r2SCAN on HSE06 geometries predicts that substitutional Zn adjacent to substitutional As (ZnSi–AsSi) in Si (charge 0, spin 1/2, about Cs symmetry, nucleus: Si with 4 Si at 2.35 to 2.36 Å, 3.81 Å from the atom with the most spin, mean of 2 alike, the lower in isotropic coupling's size of 2 such) has a site spin magnetisation (Voronoi-cell integration) of 0.016 electrons.